First-principles data

crystal & symmetry & functional & cell volume per atom [A^3/atom] \\
\hline
ordered Ba0.2Sr0.8O & C2/m, No. 12 & r2SCANh & 17.9 \\